Computed values

r2SCAN+rVV10 run on unsupported 6-cation-layer Hf0.5Zr0.5O2 (101) slab cleaved from the tetragonal P42/nmc phase, indexed on a 3.6 × 3.6 × 5.2 Å cell, Hf and Zr in alternate planes, bare, doped with 1 La for Hf and 1 F for O per 45 Å² cell, dopants in the second cation layer (remark: not checked against measurements; includes a move of the F to the surface) finished: shortest distance from La to F = 4.59 Å, mean change in the bond vectors far from the dopants = 0.04 Å
r2SCAN meta-GGA run on Ni2Si [#62], P on Si's site near Si on Ni's site, replacing one 4c Ni atom whose nearest neighbor is Si at 2.29 Å (remark: another form has nearly the same energy) finished: relaxation volume (192-site supercell) = 4.3 Å³, distance from the defect atom to the nearest Ni atom = 2.20 Å, Bader charge of the P defect atom = -0.42 e
PBEsol on HSE06 geometries run on bixbyite In2O3, osmium incorporated on the indium sublattice, charge +3, spin 1, on the In site with 6 O at a mean 2.19 Å, about C2 symmetry, nucleus: In with 6 O at 2.08 to 2.43 Å, 3.43 Å from the atom with the most spin, mean of 2 alike (remark: the isotropic part lacks core polarization) finished: isotropic ¹¹⁵In hyperfine coupling a = 38.5 MHz, axial ¹¹⁵In hyperfine coupling b (A∥ = a + 2b) = 1.60 MHz
harmonic transition-state theory on optB88-vdW//rev-vdW-DF2 run on reaction SiH3N(CH3)2* → N(CH3)2* + SiH3* on Si-terminated IrSi(011) (axes b < a < c) precovered with 5.1 F per nm², surface cell area 1.57 nm² (remark: the same calculation in rev-vdW-DF2 missed its lab check on clean surfaces' barriers; it may split as it lands; the surface itself rearranges; only an estimate, as no saddle converged; may be too fast, as any rise to the separated fragments isn't counted) finished: log10 of the forward rate constant in s⁻¹ (200 °C) = 1.9, log10 of the forward rate constant in s⁻¹ (300 °C) = 3.6, log10 of the forward rate constant in s⁻¹ (400 °C) = 4.9
rev-vdW-DF2 run on TiCl4* + SiCl3* → TiCl3* + SiCl4* on Ti5Si3(0001) (Si/Ti termination) (remark: this method missed its lab check; the program warned about an electronic state; a much lower path may exist; only an estimate, as no saddle converged; further bonds break past the saddle) finished: activation barrier from the separately adsorbed reactants = 1.80 eV
r2SCAN+rVV10 run on otherwise clean Si0.5Ge0.5(001)-2×1, strained to the lattice of Si (−2.0%), reaction BCl* → B* + Cl* (decomposition of an adsorbed fragment; the group's Cl moves to a surface Ge atom that is bonded to its site) bridging neighbouring atoms of two dimers in one row (Si and Si), 2.36 nm² cell (remark: one random arrangement of the alloy; the reference surface relaxed to a lower form) finished: Cl-Ge distance at the transition state (a bond that the reaction forms) = 2.41 Å, B-Cl distance at the transition state (a bond that the reaction breaks) = 2.32 Å, lower bound on the transition state's imaginary frequency = 253 cm-1
HISS run on Si_2Ge≡Ge• dangling bond with added F, near the SiO2/relaxed Si0.5Ge0.5(001) interface, 0.5 Å deep in Si0.5Ge0.5, measured from interface 2 (remark: one site in one model; shallow levels aren't counted; a lower structure may be missing) finished: stable charge across the gap of Si0.5Ge0.5 = 0.00 e
r2SCAN meta-GGA run on o-ZrO2 (Pca2₁, polar), lattice-matched to the polar phase's (011) plane under 0% biaxial strain, in its own preferred orientation by energy (remark: not checked against measurements) finished: shortest edge of the pseudocubic cell = 5.071 Å, middle edge of the pseudocubic cell = 5.097 Å, longest edge of the pseudocubic cell = 5.286 Å
rev-vdW-DF2 with HSE06 band edges run on orthorhombic PbZrO3, platinum at an interstitial site, μ_i = μ_i(pure element) for every species (remark: a lower state may be missing; not checked against measurements) finished: formation energy with Fermi level in mid gap = 2.43 eV, most stable charge with Fermi level in mid gap = 0.00 e
PBEsol on HSE06 geometries run on Al2O3-on-GaN heterostructure with (0001) substrate orientation, interstitial H (charge -1; 3.2 Å into the amorphous Al2O3 from the interface at the N face (000-1) of GaN; nearest its centre are H at 0.0 Å, Al at 1.7 Å and Al at 1.8 Å) in a stack (remark: atoms' shifts narrowly missed their lab check; one small model of the interface; the glass has partly ordered; includes a wider rearrangement of the stack) finished: initial-state Al 2p binding-energy shift caused by the defect (one atom 3.1 Å from the defect's centre, the higher in value of 2 sorts there) = -0.14 eV, initial-state Al 2p binding-energy shift caused by the defect (mean over 2 atoms 3.2 Å from the defect's centre) = -0.41 eV
LAK on r2SCAN geometries run on amorphous In-Ga oxide (In:Ga = 1:2), O atom (bonded to 3 Ga; 2.44 Å from the defect) at an O vacancy with two H 3.5 and 4.1 Å away (charge 0; as two H on metals; the missing O was bonded to 1 In and 2 Ga; the metals nearest to the vacant site are Ga at 2.0 Å, In at 2.0 Å, Ga at 2.3 Å, In at 3.0 Å and In at 3.5 Å) (remark: such values missed their lab check; a learned potential made the glass) finished: quadrupole coupling C_Q of ¹⁷O = 3.79 MHz
r2SCAN + harmonic transition-state theory run on O monovacancy close to the am-SiO2/beta-Ga2O3(-201) heterointerface, 0.4 Å into the amorphous SiO2 from interface 1, total charge 0, reaction: the O vacancy + H2 → 2 H on its cations (remark: one path at one site in one model; only H's modes are counted, with one too many at the saddle; no tunnelling; not checked against measurements) finished: kinetic isotope effect on the forward rate, hydrogen over deuterium (at 125 °C) = 1.0, kinetic isotope effect on the forward rate, hydrogen over deuterium (at 400 °C) = 1.1, kinetic isotope effect on the reverse rate, hydrogen over deuterium (at 125 °C) = 1.1, kinetic isotope effect on the reverse rate, hydrogen over deuterium (at 400 °C) = 0.9
DFT (PBEsol) run on RuAl [#221], randomly distributed Zr_Al substitutional defects, defect-to-lattice-site ratio 6.1:100, corresponding to 12% of the aluminum positions finished: root-mean-square displacement of the atoms from their lattice sites = 0.06 Å, largest principal strain against the perfect crystal at equal volume (in any cell, uncertain by up to 2 points) = 0.2 %
PBEsol + non-self-consistent spin-orbit coupling on rescaled r2SCAN geometries run on PdSi [#62], freestanding NW (wire axis ∥ [001], D = 0.86 nm), longitudinal transport at 300 K, one 24-atom Pd12Si12 unit per period (remark: not checked against measurements; partly reconstructed from the ideal cut) finished: ballistic conductance (Fermi level shifted by -0.2 eV) = 2.27 G₀, ballistic conductance (Fermi level shifted by -0.1 eV) = 3.00 G₀, ballistic conductance (Fermi level shifted by +0.1 eV) = 1.98 G₀, ballistic conductance (Fermi level shifted by +0.2 eV) = 1.66 G₀
r2SCAN+rVV10 run on SnF4(001), top Sn atom (originally bonded to 6 F) carrying 1 CF3COO (the surface has 1 F fewer), 1.65 nm² surface cell finished: Bader charge of the Sn atom = 2.81 e, total Bader charge of the ligands = -0.60 e, outward displacement of the Sn atom = -0.02 Å, length of the Sn atom's shortest bond to the surface = 2.03 Å, number of the Sn atom's remaining bonds to the surface = 4
DD-PBE0 on HSE06 geometries run on 4H-SiC, boron-magnesium pair (B_Si–Mg_Si), 4H polytype, charge +1, spin 1, on the quasi-cubic site of Si and the quasi-cubic site of Si, about C1 symmetry, nucleus: Si with 4 C at 1.85 to 1.88 Å, 1.85 Å from the atom with the most spin (remark: the isotropic part lacks core polarization) finished: isotropic ²⁹Si hyperfine coupling a = 12.6 MHz, axial ²⁹Si hyperfine coupling b (A∥ = a + 2b) = 0.23 MHz
harmonic transition-state theory on rev-vdW-DF2 run on reaction HfH(cyclo[CCHCHCHCH])(Cp)* → HfH(Cp)* + cyclo[CCHCHCHCH]* on Hf/N-terminated HfN(100) (remark: this method missed its lab check on barriers; the saddle has no imaginary mode on a rigid slab) finished: log10 of the forward rate constant in s⁻¹ (200 °C) = -2.7, log10 of the forward rate constant in s⁻¹ (300 °C) = 0.1, log10 of the forward rate constant in s⁻¹ (400 °C) = 2.1, log10 of the backward rate constant in s⁻¹ (300 °C, per site at unit coverages) = 8.1
binary-encounter-Bethe (BEB) theory on G0W0 levels//ωB97X-D3(BJ) run on gaseous Ni(MeCp)(allyl), name: (allyl)(methylcyclopentadienyl)nickel (remark: not checked against measurements) finished: electron-impact ionization rate coefficient (Maxwellian electrons, kT = 2 eV) = 1.3e-15 m³/s, electron-impact ionization rate coefficient (Maxwellian electrons, kT = 3 eV) = 7.8e-15 m³/s, electron-impact ionization rate coefficient (Maxwellian electrons, kT = 5 eV) = 4.2e-14 m³/s, electron-impact ionization rate coefficient (Maxwellian electrons, kT = 10 eV) = 2e-13 m³/s
PBEsol ΔSCF on r2SCAN+rVV10 geometries run on hydroxylated monoclinic HfO2(-111), with 2.3 terminal OH and 2.3 bridging OH per nm², N atom (in C4H12N2Zr; bonded to 2 C and Zr, and to Hf of the surface) of the adsorbed product of the step O-H* + O-Zr(NMe2)3* → (O)2Zr(NMe2)2* + HNMe2 (earlier: Zr(NMe2)4 binds at O-H and loses NMe2 as HNMe2), coverage 0.76 per nm² (remark: its lab check passed, but had no case like this; the product may have lower forms) finished: core-level N 1s binding energy (from the vacuum level of the adsorbate-free surface, calibrated to one measured line) = 403.15 eV
RPBE//rev-vdW-DF2 run on TiI4 adsorbed on Al-terminated γ-TiAl(110) precovered with 8.8 CH3 per nm², surface cell area 1.37 nm² (remark: the same calculation in rev-vdW-DF2 missed its lab check on clean surfaces; the surface itself rearranges; may include the slab's own magnetism; the layer rearranges into a lower form than its reference; the layer has a lower arrangement that the search missed; the search may have missed a lower arrangement of the layer; may include a further rebuilding of the surface; the layer is metastable; it binds differently on the clean surface) finished: change in adsorption energy from the clean surface (positive if weaker) = 0.52 eV
LAK on r2SCAN geometries run on low-density a-InGaZnO4 (ρ = 4.75 g/cm³), Ga atom (bonded to 4 O; 3.18 Å from the defect) at interstitial H (charge +1; as a hydroxyl; nearest metals Ga at 2.4 Å, Zn at 2.6 Å, In at 2.7 Å, Ga at 3.2 Å and Zn at 3.3 Å) (remark: such values missed their lab check; a learned potential made the glass; includes a lasting rearrangement of the glass; the sign means little, as η is near 1) finished: quadrupole coupling C_Q of ⁷¹Ga = 16.5 MHz
LDA on r2SCAN+rVV10 geometries run on 7-cation-layer free-standing (0001) slab of hexagonal wurtzite AlN (P63mc), 2×2 supercell, 3 × (OH⁻ on the +P face, H⁺ on the −P face), 1 In_Al per 33 Å² cell in the outermost −P cation layer (remark: not checked against measurements) finished: solution energy (taking up wurtzite InN and giving off wurtzite AlN) = 0.496 eV per In
ωB97M-V//ωB97X-D3(BJ) run on gas-phase dissociation In(allyl)Me2⁻ → InMe2 + allyl⁻ (remark: not checked against measurements) finished: dissociation energy at 0 K = 2.07 eV
transition-state theory on r2SCAN+rVV10 run on single zinc atom on the (110) face of niobium (remark: this method missed its lab check on barriers) finished: rate per path of hopping in the easiest direction (25 °C) = 5.4e+09 s⁻¹, rate per path of hopping in the easiest direction (100 °C) = 1.6e+10 s⁻¹, rate per path of hopping in the easiest direction (250 °C) = 5.8e+10 s⁻¹